First-principles data

Crystal & Symmetry & Case & lab value & Functional & Result \\
\hline
α-Sn & Fd-3m & +1% biaxial strain in the (111) plane & - & optB88-vdW & density of states within about 0.2 eV of the Fermi level 0.104 states/eV per atom; energy relative to the unstrained cell 1.645 meV/atom; mean in-plane stress, positive in tension 0.738 GPa \\
TiPdAl & P6$_3$/mmc & +1% equibiaxial strain in (0001) & - & GGA-PBEsol & density of states within about 0.2 eV of the Fermi level 0.686 states/eV per atom; energy relative to the unstrained cell 2.713 meV/atom; mean in-plane stress, positive in tension 2.946 GPa \\
PdPtAgGa & I4/mmm & - & - & AM05 & density of states within about 0.2 eV of the Fermi level 0.264 states/eV per atom \\
Y$_4$PdZn & P4/mmm & - & - & GGA-PBEsol & density of states within about 0.2 eV of the Fermi level 1.205 states/eV per atom; shear modulus (Hill average) 29.48 GPa; Young's modulus (Hill average) 75.56 GPa; elastic constant C11 98.60 GPa; elastic constant C12 45.31 GPa; elastic constant C13 40.17 GPa \\
VZn$_3$ & Fm-3m & - & - & HSE & density of states within about 0.2 eV of the Fermi level 0.204 states/eV per atom; spin polarisation near the Fermi level 6.62 %; shear modulus (Hill average) 51.33 GPa; Young's modulus (Hill average) 129.0 GPa; Poisson's ratio (Hill average) 0.257 \\
ordered NiGe$_{0.5}$Si$_{0.5}$ & Pmc2$_1$ & - & - & HSE & density of states within about 0.2 eV of the Fermi level 0.210 states/eV per atom \\
Ca$_2$Au$_3$Si & R-3m & lattice parameters set to Ca$_2$Pd$_3$Si values & - & GGA-PBEsol & density of states within about 0.2 eV of the Fermi level 0.350 states/eV per atom \\
LaSc$_2$AlN$_4$ & R3m & - & - & GGA-PBEsol & density of states within about 0.2 eV of the Fermi level 0.057 states/eV per atom; shear modulus (Hill average) 96.59 GPa; Young's modulus (Hill average) 246.4 GPa; elastic constant C11 293.1 GPa; elastic constant C12 125.7 GPa; elastic constant C13 102.6 GPa \\
CoPd$_3$ & P4/mmm & +1% equibiaxial strain in (001) & unstrained CoPd3 (phase not stated): ordered moment = 1.92 μB (for Co, neutron diffraction) & GGA-PBEsol & density of states within about 0.2 eV of the Fermi level 1.046 states/eV per atom; mean Fermi velocity 3.423 10⁵ m/s; spin polarisation near the Fermi level -56.58 %; largest spin moment on one atom 2.083 μB; mean in-plane stress, positive in tension 1.982 GPa \\
TaPt8 & I4/mmm & -1.6% uniaxial strain along [100] & - & r²SCAN & density of states within about 0.2 eV of the Fermi level 0.832 states/eV per atom; energy relative to the unstrained cell 3.216 meV/atom; uniaxial stress, positive in tension -4.283 GPa \\
NaMgAs & P-6m2 & - & - & LDA & density of states within about 0.2 eV of the Fermi level 0.059 states/eV per atom \\
VWCN & Pm & - & - & GGA-PBEsol & density of states within about 0.2 eV of the Fermi level 0.135 states/eV per atom; shear modulus (Hill average) 275.2 GPa; Young's modulus (Hill average) 662.0 GPa; Poisson's ratio (Hill average) 0.203; longitudinal speed of sound in a polycrystal 8.003 km/s; transverse speed of sound in a polycrystal 4.887 km/s \\
PdCu$_2$ & C2/m & - & - & r2SCAN+D3(BJ) & density of states within about 0.2 eV of the Fermi level 0.305 states/eV per atom \\
TaRhCo & P63/mmc & +1.5% biaxial strain in the (0001) plane & - & PBEsol+SOC & density of states within about 0.2 eV of the Fermi level 0.959 states/eV per atom \\
alpha-titanium & - & uniaxially strained by +2% along [0001], zero transverse strain & - & LDA & density of states within about 0.2 eV of the Fermi level 1.159 states/eV per atom; mean Fermi velocity 2.661 10⁵ m/s; energy relative to the unstrained cell 4.253 meV/atom; uniaxial stress, positive in tension 3.887 GPa \\
titanium aluminide & P2$_1$/m & - & - & rev-vdW-DF2 & density of states within about 0.2 eV of the Fermi level 1.010 states/eV per atom \\
Ti2Te3 & R-3m & - & - & rev-vdW-DF2 & density of states within about 0.2 eV of the Fermi level 1.035 states/eV per atom; spin polarisation near the Fermi level 58.20 %; largest spin moment on one atom 0.645 μB \\
Ba2CuZn & R3m & at 1.5 GPa & - & MS-PBEl & density of states within about 0.2 eV of the Fermi level 0.835 states/eV per atom; mean Fermi velocity 3.902 10⁵ m/s \\
AuGaSn & F-43m & - & - & SCAN & density of states within about 0.2 eV of the Fermi level 0.284 states/eV per atom; mean Fermi velocity 11.47 10⁵ m/s \\
dicobalt silicide & P-62m & - & - & r2SCAN+SOC & density of states within about 0.2 eV of the Fermi level 0.235 states/eV per atom; largest spin moment on one atom 1.374 μB; largest orbital moment on one atom, in size 0.044 μB \\
Fe$_2$Zn$_2$Ge & P-3m1 & - & - & HSE & density of states within about 0.2 eV of the Fermi level 0.233 states/eV per atom; spin polarisation near the Fermi level -21.76 %; shear modulus (Hill average) 48.82 GPa; Young's modulus (Hill average) 123.8 GPa; elastic constant C11 173.2 GPa; elastic constant C12 73.66 GPa \\
Ir2PtNi & I-4m2 & - & - & WC & density of states within about 0.2 eV of the Fermi level 1.173 states/eV per atom; mean Fermi velocity 3.398 10⁵ m/s \\
chromium diboride & R-3m & - & - & BEEF-vdW & density of states within about 0.2 eV of the Fermi level 0.422 states/eV per atom \\
MgRh2Si & Fm-3m & - & - & HSE12 & density of states within about 0.2 eV of the Fermi level 0.152 states/eV per atom; mean Fermi velocity 8.028 10⁵ m/s \\